Simulation summary

CsK2RbAu2P2 (Pm), biaxially strained by +1% in the (001) plane by GGA-PBEsol => ΔE vs. the undeformed cell 0.377 meV per atom, average in-plane stress (tensile positive) 0.198 GPa
InTaO4 (Cmmm) by MACE-MPA-0 (machine-learned potential) => formation energy -2.48 eV atom⁻¹